Within HSE06, the (010) surface plane of TiVO<sub>4</sub> (space group P2<sub>1</sub>/m) (thickness t = 9.2 Å) is found to have an ionization energy of 6.59 eV.
Within HSE06, the (100) surface plane of SrAu<sub>2</sub>SiSe<sub>4</sub> (space group I222) (thickness t = 6.6 Å) is found to have an ionization energy of 6.22 eV.
Within r2SCAN, the (010) surface plane of Na<sub>2</sub>CrF<sub>4</sub> (space group P2<sub>1</sub>/c) (thickness t = 14.0 Å) is found to have an ionization energy of 2.77 eV.
Within r2SCAN, the (010) surface plane of SrLaCuTe<sub>3</sub> (space group P2<sub>1</sub>/m) (thickness t = 4.4 Å) is found to have an ionization energy of 5.10 eV.
Within PBEsol, the (010) surface plane of Ba<sub>3</sub>Sc<sub>2</sub>Bi<sub>4</sub> (space group C2/m) (thickness t = 9.9 Å) is found to have an ionization energy of 3.53 eV.
The (010) surface of Si (space group P21/m) (11.5 Å film, hydrogen-capped) was studied in WC, where its ionization energy equals 4.82 eV.
Within rVV10, a freestanding sheet of ZrBrCl (space group P2<sub>1</sub>/m) (1 layer thick) is found to have an ionization energy of 4.67 eV.
Within SCAN+rVV10, a (100) slab of orthorhombic rubidium silver niobium selenide Rb2AgNbSe4 (space group Fddd) (6.0 Å film) is found to have an ionization energy of 4.12 eV.
The (110) surface plane of potassium germanium fluoride (K<sub>2</sub>GeF<sub>6</sub>) (space group Fm-3m) (thickness t = 11.6 Å) was studied in r2SCAN, where its ionization energy equals 9.07 eV.
Within LDA, a freestanding sheet of ordered Sb<sub>2</sub>S<sub>0.5</sub>Se<sub>0.5</sub>Te<sub>2</sub> (remark: doubtful) is found to have an ionization energy of 5.11 eV.
Within r²SCAN+D3(BJ)-ATM+SOC, the (110) surface of BiAsSe (space group Pnma) (8.7 Å film) is found to have an ionization energy of 4.90 eV.
Within r2SCAN, the (010) surface plane of Cu<sub>2</sub>HgGeS<sub>3</sub>Se (space group Cm) (thickness t = 11.7 Å) is found to have an ionization energy of 5.65 eV.
A freestanding sheet of TiMo<sub>2</sub>S<sub>5</sub>Se was studied in WC, where its ionization energy equals 6.09 eV.
The (110) surface plane of BaSrCdAs<sub>2</sub> (space group Cmc2<sub>1</sub>) (thickness t = 8.7 Å) was studied in HSE06, where its ionization energy equals 3.16 eV.
The (110) surface plane of CaSn<sub>2</sub>S<sub>3</sub> (space group I4/mmm) (thickness t = 5.7 Å) was studied in HSE06, where its ionization energy equals 4.61 eV.
Within HSE06+D3, a freestanding sheet of CuC<sub>4</sub>NH<sub>3</sub>I (space group P-1) (thickness of 2 layers) is found to have an ionization energy of 5.10 eV.